{"formula": "ditungsten nitride (W2N)", "sg": "I41/amd", "case": "isolated [001] nanowire with a diameter of 0.48 nm, made, 12 atoms per repeat, as W8N4, 300 K, current along the wire", "xc": "RPBE on rescaled r2SCAN geometries", "remark": "not checked against measurements; functionals differ widely on its moments", "ballistic conductance at E − E_F = -0.2 eV [G₀]": 0.185, "ballistic conductance at E − E_F = -0.1 eV [G₀]": 0.582, "ballistic conductance at E − E_F = +0.1 eV [G₀]": 1.78, "ballistic conductance at E − E_F = +0.2 eV [G₀]": 1.27}
{"formula": "Pt2Si", "sg": "I4/mmm", "case": "free-standing 0.8 nm diameter [110] nanowire, 18 atoms per repeat, as Pt12Si6, 300 K, current along the wire", "xc": "r2SCAN", "remark": "not checked against measurements; gapped, so only thermal carriers conduct and the value is very unsure", "ballistic conductance [G₀]": 1.06, "conductance per unit cross-section in the ballistic limit [×10¹⁵ S/m²]": 0.164, "area-normalized ballistic conductance relative to bulk": 0.305, "conductivity relative to bulk at the same constant relaxation time": 0.0714}
{"formula": "rhodium monosilicide (RhSi)", "sg": "P213", "case": "isolated [100] nanowire with a diameter of 1.69 nm, made, 82 atoms per repeat, as Rh41Si41, 300 K, current along the wire", "xc": "PBEsol on rescaled r2SCAN geometries", "remark": "not checked against measurements; partly reconstructed from the ideal cut", "ballistic conductance [G₀]": 2.88, "conductance per unit cross-section in the ballistic limit [×10¹⁵ S/m²]": 0.0996, "area-normalized ballistic conductance relative to bulk": 1.01, "conductivity relative to bulk at the same constant relaxation time": 0.368}
{"formula": "osmium monosilicide (OsSi)", "sg": "Pm-3m", "case": "isolated [110] nanowire with a diameter of 0.97 nm, made, 24 atoms per repeat, as Os12Si12, 300 K, current along the wire", "xc": "PBEsol on rescaled r2SCAN geometries", "remark": "not checked against measurements", "ballistic conductance at E − E_F = -0.2 eV [G₀]": 6.77, "ballistic conductance at E − E_F = -0.1 eV [G₀]": 6.50, "ballistic conductance at E − E_F = +0.1 eV [G₀]": 6.87, "ballistic conductance at E − E_F = +0.2 eV [G₀]": 6.67}